Compound, Case, Functional, Remark, E(pre-reaction complex) − E(empty glass) − E(free molecule) [eV]
"a-SiOₓ (x = 1.5, Si44O66 model)", "reaction Si-O + NH3 → Si-NH2 + H-O of one molecule with one Si-O bond, single typical bond, r = 1.62 Å, nearest neighbors 3 O + 1 Si for the attacked Si and 2 Si for the leaving O, θ(Si–O–Si) = 150°", r2SCAN+rVV10, not checked against measurements; the glass is a bond-switching model, -0.54
hydrogenated amorphous silicon carbide (SiC:H) with 42% H (modelled as Si40C44H60), "reaction Si-C + CH3OH → Si-OCH3 + H-C of one molecule with one Si-C bond, at one 1.89 Å bond picked for a low product, with the attacked Si bonded to 4 C, and the leaving C to 1 H and 3 Si at angles of 84°, 113° and 116° to the bond", r2SCAN+rVV10, not checked against measurements; the glass is a bond-switching model, -0.02
As2Se3 with an amorphous structure, "reaction As-As + HCl → As-Cl + H-As of one molecule with one As-As bond, at one 2.53 Å bond picked for a low product, with the attacked As bonded to 2 Se and 1 As, and the leaving As to 1 Se and 2 As at angles of 85° and 95° to the bond", rev-vdW-DF2 on r2SCAN+rVV10 geometries, not checked against measurements; a learned potential made the glass, 0.01
Nb2O5 with an amorphous structure, "reaction Nb-O + HF → Nb-F + H-O of one molecule with one Nb-O bond, attack at the Nb of one NbO6 unit, 2 Å bond taken as typical, leaving O shared by 2 Nb with a bridging angle of 163°", r2SCAN on r2SCAN+rVV10 geometries, not checked against measurements; a learned potential made the glass; other bonds change too; the search is unsure in glasses with a metal, -0.67
amorphous WO3, "reaction W-O + NH3 → W-NH2 + H-O of one molecule with one W-O bond, at one 1.93 Å bond picked as typical, with the attacked W bonded to 6 O, and the leaving O to 2 W at an angle of 109° to the bond", rev-vdW-DF2 on r2SCAN+rVV10 geometries, "not checked against measurements; a learned potential made the glass; its cells are open ones, with large voids; the search is unsure in glasses with a metal", -0.74
amorphous SiCN:H with a hydrogen content of 21 at.% (simulation cell Si46N32C26H28), "reaction Si-C + H2 → Si-H + H-C of one molecule with one Si-C bond, one bond chosen for a low TS, 2.09 Å long, coordination 2 N + 2 C at the attacked Si and 1 H + 3 Si at the leaving C, angles to the bond at that C 101°, 111°, 129°", rev-vdW-DF2 on r2SCAN+rVV10 geometries, not checked against measurements; the glass is a bond-switching model; this glass's gap and easiest reactions may be those of defects, 0.79
amorphous GeSe, "reaction Ge-Ge + NH3 → Ge-NH2 + H-Ge of one molecule with one Ge-Ge bond, at one 2.5 Å bond picked for a low transition state and for a low product, with the attacked Ge bonded to 3 Se and 1 Ge, and the leaving Ge to 4 Ge at angles of 82°, 107° and 112° to the bond", r2SCAN on r2SCAN+rVV10 geometries, not checked against measurements; a learned potential made the glass, 0.16
densified glassy SiO2, "reaction Si-O + H2 → Si-H + H-O of one molecule with one Si-O bond, attack at the Si of one SiO4 unit, 1.61 Å bond taken as typical, leaving O shared by 2 Si with a bridging angle of 142°", PBE0-D3(BJ) on r2SCAN+rVV10 geometries, not checked against measurements; the glass is a bond-switching model, 0.03
amorphous ZrSiO4, "reaction Si-O + NH3 → Si-NH2 + H-O of one molecule with one Si-O bond, at one 1.64 Å bond picked for a low transition state, with the attacked Si bonded to 4 O, and the leaving O to 1 Si and 2 Zr at angles of 100° and 137° to the bond", PBE0-D3(BJ) on r2SCAN+rVV10 geometries, not checked against measurements; a learned potential made the glass; other bonds change too; the search is unsure in glasses with a metal, -1.03
InGaZnO4 with an amorphous structure, "reaction Ga-O + H2O → Ga-OH + H-O of one molecule with one Ga-O bond, single site picked for low TS energy, d(Ga–O) = 1.91 Å, attacked Ga coordination 5 O, leaving O coordination 2 Ga + 1 In, angles to the bond at that O = 104°, 105°", r2SCAN+rVV10, not checked against measurements; a learned potential made the glass; other bonds change too; the search is unsure in glasses with a metal, -1.22
amorphous hydrogenated silicon-rich nitride (SiN:H) with 13 atomic percent hydrogen (simulation cell Si52N56H16), "reaction Si-H + NH3 → Si-NH2 + H2 of one molecule with one Si-H bond, cleavage of one 1.49 Å bond chosen for a low-lying transition state, between an attacked Si bonded to 2 H and 2 N and a leaving H bonded to 1 Si", r2SCAN+rVV10, not checked against measurements; the glass is a bond-switching model, -0.27
Hf2Si2O5N2 with an amorphous structure, "reaction Si-N + H2 → Si-H + H-N of one molecule with one Si-N bond, at one 1.74 Å bond picked as typical, with the attacked Si bonded to 1 O and 3 N, and the leaving N to 2 Si and 1 Hf at angles of 91° and 138° to the bond", rev-vdW-DF2 on r2SCAN+rVV10 geometries, not checked against measurements; a learned potential made the glass; the search is unsure in glasses with a metal, -0.16
La2O3 with an amorphous structure, "reaction La-O + H2O → La-OH + H-O of one molecule with one La-O bond, one La–O bond (2.45 Å, chosen for a low saddle-point energy), La under attack 6-fold coordinated by O, leaving O 4-fold by La at 91°, 102° and 152° to the bond", r2SCAN on r2SCAN+rVV10 geometries, not checked against measurements; a learned potential made the glass; other bonds change too; the search is unsure in glasses with a metal, -1.25
"a-SiOₓ (x = 1.75, Si40O70 model)", "reaction Si-O + HBr → Si-Br + H-O of one molecule with one Si-O bond, single typical bond, r = 1.63 Å, nearest neighbors 3 O + 1 Si for the attacked Si and 2 Si for the leaving O, θ(Si–O–Si) = 147°", PBE0-D3(BJ) on r2SCAN+rVV10 geometries, not checked against measurements; the glass is a bond-switching model, 0.79
PSG with a 1:8 P:Si atomic ratio (modeled as Si32P4O74), "reaction P-O + HBr → P-Br + H-O of one molecule with one P-O bond, at a single typical bond 1.56 Å long, where the attacked phosphorus has 4 P–O bonds and the leaving oxygen has 1 O–P and 1 O–Si bonds 127° apart", r2SCAN on r2SCAN+rVV10 geometries, not checked against measurements; the glass is a bond-switching model, 0.10
amorphous organosilica (SiCOH) with a quarter of its siloxane linkages replaced by Si-CH2-Si (represented by Si32C16O48H32), "reaction Si-O + CH3OH → Si-OCH3 + H-O of one molecule with one Si-O bond, cleavage of one 1.64 Å bond chosen for a low-lying product, between an attacked Si bonded to 3 O and 1 C and a leaving O bridging 2 Si at an angle of 135°", PBE0-D3(BJ) on r2SCAN+rVV10 geometries, not checked against measurements; the glass is a bond-switching model, -0.43